Calculated properties

PBE predicts that Ni2HfSrSb4 (#99) (at 2 GPa) has a cell parameter a of 4.339 Å, a lattice parameter c of 9.505 Å, a theoretical density of 8.078 g/cc, an average nearest-neighbor distance of 2.808 Å and a mean distance d_avg of the 4 nearest atoms from the Ni site of 2.543 Å.
r²SCAN gives RbKH4N2 (Pm) (-0.75% uniaxial strain along [100]) a V/N of 14.1 Å³/atom.
PBEsol gives In4ScAlN6 (P3m1) (at 15 GPa) a cell parameter a of 3.358 Å, a lattice parameter c of 16.26 Å, a theoretical density of 6.435 g/cc, an average nearest-neighbor distance of 2.014 Å, a shortest In–neighbor distance in the first coordination shell of 2.071 Å and a longest In bond length in the first coordination shell of 2.126 Å.
PBE predicts that PdMnGe (#189) (spins alternating (0001) planes) has a density of states within about 0.4 eV of the Fermi energy of 0.513 states/eV per atom, a maximum local spin moment of 3.535 μ_B and an energy difference ΔE with respect to the ferromagnetically initialised state of 67.20 meV per Mn atom.
rev-vdW-DF2 predicts that ZnSnTe2 (#187) has a theoretical density of 4.845 g/cc, an average nearest-neighbor distance of 2.763 Å, a cell parameter a of 4.284 Å, a lattice parameter c of 18.95 Å and a Te-site bond distance averaged over the first neighbor shell of 2.796 Å.
PBEsol gives ZnK6S4 (#186) (+1.5% uniaxial strain along [11-20]) a calculated band gap of 2.00 eV.
SevenNet-0 (machine-learned potential) gives ordered CuGa0.5Al0.5O2 (#7) a lowest Γ-point phonon frequency excluding acoustic modes (imaginary reported as negative) of 33.16 cm⁻¹.
PBEsol gives CaCo4O8 (R-3m) a cell parameter a of 5.580 Å, a lattice parameter c of 16.19 Å, a theoretical density of 4.607 g/cc, an average nearest-neighbor distance of 1.907 Å, a shortest O–neighbor distance in the first coordination shell of 1.856 Å and a longest O bond length in the first coordination shell of 1.881 Å.
MACE-MPA-0 (machine-learned potential) predicts that WSnO5 (#25) (remark: without LO-TO splitting) has a highest Γ-point phonon frequency of 821 cm⁻¹.
PBE gives AgTi2 (#194) a density of states within about 0.2 eV of the Fermi energy of 1.320 states/eV per atom, a spin polarization near the Fermi level of 19.49 %, a maximum local spin moment of 0.771 μ_B, a direction-averaged Drude plasma frequency of 3.213 eV, a free-carrier plasma energy in the ab plane of 2.306 eV and a Drude ħω_p (c-axis component) of 4.510 eV.
r²SCAN predicts that CuPt-ordered In2PAs (R3m) (+1% uniaxial strain along [0001]) has a V/N of 27.2 Å³/atom.
PBE0@PBE gives AlNO4 (#154) a calculated band gap of 8.55 eV.